Computed values

Within r²SCAN, AgSnVO5 [C2/c] is found to have an EFG Vzz (Ag) of -9.79 ×10²¹ V/m², a (Vxx − Vyy)/Vzz at the Ag site of 0.92, an EFG Vzz (Sn) of -17.5 ×10²¹ V/m², a (Vxx − Vyy)/Vzz at the Sn site of 0.13, an EFG Vzz (V) of 2.03 ×10²¹ V/m² and a (Vxx − Vyy)/Vzz at the V site of 0.13.
Within r²SCAN, Mn9Ta2Zr [#166] is found to have a normalized volume derivative of the magnetic moment, (V/M)(dM/dV) of 1.76 and a K of 89.8 GPa.
GaNi4Y4 [#12] was studied in r²SCAN, where its Drude plasma energy ħΩ_p equals 3.25 eV, its RMS Fermi velocity equals 3.35 ×10⁵ m/s, its resistivity–mean free path product (ρλ) equals 16.7 ×10⁻¹⁶ Ω m², its minimum plasma frequency equals 2.52 eV, its maximum plasma frequency equals 4.29 eV and its figure of merit ρλ along the optimal transport axis equals 10.3 ×10⁻¹⁶ Ω m².
Li11P5Ti [#8] was studied in r2SCAN shifted to the HSE06 gap, where its long-wavelength index of refraction equals 2.77, its high-frequency dielectric constant ε∞ equals 7.65, its RI at 589 nm equals 3.50, its long-wavelength birefringence equals 0.205, its 589 nm birefringence equals 0.620 and its energy at which direct absorption first reaches 1 per micrometre equals 1.70 eV.
Ba3C5F2La2O15 [#12] was studied in r2SCAN + spin-orbit coupling, where its valence-band spin-splitting energy equals 0.00 meV, its linear-in-k valence-band spin-splitting parameter equals 0.00 eV Å, its spin-splitting energy ΔE (CB) equals 0.00 meV and its CB spin-splitting coefficient α equals 0.00 eV Å.
Within r²SCAN, P2Sn [#65] is found to have an imaginary part of the interband dielectric function at 0.5 eV of 5.0, an imaginary part of the interband dielectric function at 0.75 eV of 5.5, an imaginary part of the interband dielectric function at 1 eV of 5.6, an imaginary part of the interband dielectric function at 1.25 eV of 7.9, an imaginary part of the interband dielectric function at 1.5 eV of 13 and an imaginary part of the interband dielectric function at 2 eV of 17.
Al4O12Sb2Sr [#87] was studied in r2SCAN shifted to the HSE06 gap, where its energy at which direct absorption first reaches 1 per micrometre equals 5.84 eV, its calculated onset energy in excess of the band gap Eg equals 0.54 eV, its energy at which direct absorption first reaches 10 per micrometre equals 6.42 eV, its α_dir(589 nm) equals 0.00 per μm and its maximum theoretical PV efficiency for a 0.5-micrometer-thick absorber (direct absorption only) equals 0.0 %.
Ag3C2O8 [#14] was studied in r2SCAN shifted to the HSE06 gap, where its index of refraction at 589 nm along a principal axis tilted 30° from a equals 1.59, its RI at 589 nm (28° from the c axis) equals 2.55 and its refractive index for 589 nm light polarised parallel to the b-axis equals 2.83.